amorphous InGaZnO₄ quenched at 3 K/ps, O atom (bonded to 1 In, 1 Ga and 1 Zn; 3.36 Å from the defect) at an O vacancy (charge 0; the missing O was bonded to 2 In and 1 Ga; nearest metals Ga at 1.5 Å, In at 1.8 Å, In at 2.4 Å, Zn at 3.2 Å and Zn at 3.2 Å); LAK on r²SCAN geometries (remark: such values missed their lab check; a learned potential made the glass); ¹⁷O C_Q: 4.79 MHz